| Formula | Symmetry | System | Method | Result |
|---|---|---|---|---|
| Zr2SSe2Te | Pm | sheet, 1 layer | PBE+D3(BJ) | average nearest-neighbour interatomic distance 2.649 angstrom; height difference Δz between the highest and lowest atoms 3.515 angstrom; cell parameter a 3.745 angstrom; length of lattice vector b 6.502 angstrom |
| ordered K0.8Na0.2Cl(100) surface | C2/m, No. 12 | 12.8 Å thick film | PBE | average nearest-neighbour interatomic distance 2.968 angstrom; film thickness t from the outermost nuclear positions 12.41 angstrom; shortest interatomic distance d_min 2.867 angstrom |
| PbCdSeTe(11-20) surface | R3m, No. 160 | 8.7 Å thick film | PBE | average nearest-neighbour interatomic distance 2.703 angstrom; film thickness t from the outermost nuclear positions 7.911 angstrom; shortest interatomic distance d_min 2.576 angstrom |
| ordered In0.75Ga0.25Se0.75S0.25 | Pm, No. 6 | 2D sheet, 1L nanosheet | PBE+D3(BJ) | average nearest-neighbour interatomic distance 2.543 angstrom; height difference Δz between the highest and lowest atoms 5.417 angstrom; cell parameter a 3.919 angstrom; length of lattice vector b 6.796 angstrom |
| MgSnAs2 | - | slab model of the (11-20) surface, slab thickness of about 9 Å, indexed in the ordered cell, As atoms nearest the surface replaced with P | PBE | average nearest-neighbour interatomic distance 2.552 angstrom; height difference Δz between the highest and lowest atoms 7.134 angstrom; substituent–host nearest-neighbor distance in the film 2.412 angstrom |
| WMo6(110) surface | C2/m, No. 12 | 12.9 Å thick film | PBEsol | average nearest-neighbour interatomic distance 2.622 angstrom; film thickness t from the outermost nuclear positions 11.91 angstrom; shortest interatomic distance d_min 2.507 angstrom |
| magnesium metasilicate (MgSiO3) | C2/m, No. 12 | (001) facet, 22.2 Å thick film | PBE | average nearest-neighbour interatomic distance 1.708 angstrom; film thickness t from the outermost nuclear positions 21.06 angstrom; shortest interatomic distance d_min 1.596 angstrom |
| ordered In0.25Ga0.75As0.75Sb0.25(010) surface | Cm, No. 8 | 6.3 Å thick film | PBEsol | average nearest-neighbour interatomic distance 2.498 angstrom; film thickness t from the outermost nuclear positions 4.914 angstrom; shortest interatomic distance d_min 2.417 angstrom |
| Ga4As3Sb | Cm | (010) surface, 10.2 Å film | PBEsol | average nearest-neighbour interatomic distance 2.469 angstrom; film thickness t from the outermost nuclear positions 9.050 angstrom; shortest interatomic distance d_min 2.409 angstrom |
| Cd6S3TeSe2(10-10) surface | P31m, No. 157 | 6.5 Å thick film | PBE | average nearest-neighbour interatomic distance 2.553 angstrom; film thickness t from the outermost nuclear positions 4.774 angstrom; shortest interatomic distance d_min 2.471 angstrom |
| lithium metatitanate (Li2TiO3) | C2/c, No. 15 | (010) facet, 8.6 Å thick film | PBEsol | average nearest-neighbour interatomic distance 1.896 angstrom; film thickness t from the outermost nuclear positions 7.644 angstrom; shortest interatomic distance d_min 1.782 angstrom |
| W2S3Se | Pmc21 | sheet, 1 layer | PBE+D3(BJ) | average nearest-neighbour interatomic distance 2.429 angstrom; height difference Δz between the highest and lowest atoms 3.311 angstrom; cell parameter a 3.189 angstrom; length of lattice vector b 5.517 angstrom |
| zirconia (ZrO2) | Pca2_1, No. 29 | (100) facet, 5.3 Å thick film | PBE | average nearest-neighbour interatomic distance 2.019 angstrom; film thickness t from the outermost nuclear positions 4.549 angstrom; shortest interatomic distance d_min 2.014 angstrom |
| orthorhombic cadmium metastannate(001) surface | - | 5.6 Å thick film | PBE | average nearest-neighbour interatomic distance 2.075 angstrom; film thickness t from the outermost nuclear positions 4.609 angstrom; shortest interatomic distance d_min 1.984 angstrom |
| ZrTaC2(10-10) surface | R-3m, No. 166 | 4.6 Å thick film | PBEsol | average nearest-neighbour interatomic distance 2.089 angstrom; film thickness t from the outermost nuclear positions 3.550 angstrom; shortest interatomic distance d_min 1.997 angstrom |
| nickel monoaluminide (NiAl) | R-3m, No. 166 | (10-10) facet, 5.5 Å thick film | PBEsol | average nearest-neighbour interatomic distance 2.391 angstrom; film thickness t from the outermost nuclear positions 4.738 angstrom; shortest interatomic distance d_min 2.340 angstrom |
| PtHg2GaPb2 | R-3m | (11-20) surface, 4.7 Å film | PBE | average nearest-neighbour interatomic distance 2.757 angstrom; film thickness t from the outermost nuclear positions 3.462 angstrom; shortest interatomic distance d_min 2.719 angstrom |
| RuPtGeSi(001) surface | P2_1, No. 4 | 4.9 Å thick film | r2SCAN | average nearest-neighbour interatomic distance 2.381 angstrom; film thickness t from the outermost nuclear positions 4.054 angstrom; shortest interatomic distance d_min 2.297 angstrom |
| ordered In0.5Al0.5P0.25As0.75(010) surface | Cm, No. 8 | 4.1 Å thick film | LDA | average nearest-neighbour interatomic distance 2.396 angstrom; film thickness t from the outermost nuclear positions 2.796 angstrom; shortest interatomic distance d_min 2.283 angstrom |
| CoNiSi2(001) surface | P2_1, No. 4 | 4.4 Å thick film | PBEsol | average nearest-neighbour interatomic distance 2.265 angstrom; film thickness t from the outermost nuclear positions 2.804 angstrom; shortest interatomic distance d_min 2.246 angstrom |
| cobalt (Co) | Fm-3m, No. 225 | (110) facet, 7.4 Å thick film | PBEsol | average nearest-neighbour interatomic distance 2.346 angstrom; film thickness t from the outermost nuclear positions 5.882 angstrom; shortest interatomic distance d_min 2.335 angstrom |
| ordered ZnS0.5Se0.5(010) surface | Cm, No. 8 | 7.8 Å thick film | PBEsol | average nearest-neighbour interatomic distance 2.306 angstrom; film thickness t from the outermost nuclear positions 6.372 angstrom; shortest interatomic distance d_min 2.239 angstrom |
| GaAl | C2/m | (100) surface, 14.2 Å film | PBEsol | average nearest-neighbour interatomic distance 2.832 angstrom; film thickness t from the outermost nuclear positions 11.97 angstrom; shortest interatomic distance d_min 2.827 angstrom |
| Li4OI2 | I4/mmm, No. 139 | 2D sheet, 2-layer slab | PBE+D3(BJ) | average nearest-neighbour interatomic distance 2.185 angstrom; height difference Δz between the highest and lowest atoms 12.31 angstrom; mean interlayer spacing ⟨d⟩ 7.575 angstrom |
| TaC | - | (001) film, about 11 Å thick, with Hf for the outermost Ta | PBEsol | average nearest-neighbour interatomic distance 2.197 angstrom; height difference Δz between the highest and lowest atoms 8.926 angstrom; substituent–host nearest-neighbor distance in the film 2.180 angstrom |
| boron arsenide (BAs) | P-6m2, No. 187 | 2D sheet, 2-layer slab | rev-vdW-DF2 | average nearest-neighbour interatomic distance 1.946 angstrom; height difference Δz between the highest and lowest atoms 3.796 angstrom; mean interlayer spacing ⟨d⟩ 3.766 angstrom |
| calcium monosilicide (CaSi) | - | slab model of the (100) surface, ~11 Å thick, outermost Ca replaced by Sr | PBEsol | average nearest-neighbour interatomic distance 2.725 angstrom; height difference Δz between the highest and lowest atoms 9.460 angstrom; substituent–host nearest-neighbor distance in the film 3.076 angstrom |
| CoNiGeSi | P21/m | (010) surface, 6.5 Å film | PBE | average nearest-neighbour interatomic distance 2.251 angstrom; film thickness t from the outermost nuclear positions 4.988 angstrom; shortest interatomic distance d_min 2.206 angstrom |
| NiIr | P4/mmm | (110) surface, 15.1 Å film | PBE | average nearest-neighbour interatomic distance 2.572 angstrom; film thickness t from the outermost nuclear positions 13.08 angstrom; shortest interatomic distance d_min 2.540 angstrom |
| TaW2S6 | - | 2D sheet | PBEsol | average nearest-neighbour interatomic distance 2.408 angstrom; height difference Δz between the highest and lowest atoms 3.102 angstrom; cell parameter a 5.560 angstrom; avg. distance from W to its 6 NNs 2.404 angstrom; avg. distance from Ta to its 6 NNs 2.443 angstrom |
| Ga2Al2N3As(010) surface | Cm, No. 8 | 8.4 Å thick film | PBE | average nearest-neighbour interatomic distance 1.957 angstrom; film thickness t from the outermost nuclear positions 8.368 angstrom; shortest interatomic distance d_min 1.803 angstrom |
| Heusler MnCo2Si(110) surface | Fm-3m, No. 225 | 3.9 Å thick film | PBEsol | average nearest-neighbour interatomic distance 2.343 angstrom; film thickness t from the outermost nuclear positions 2.302 angstrom; shortest interatomic distance d_min 2.328 angstrom |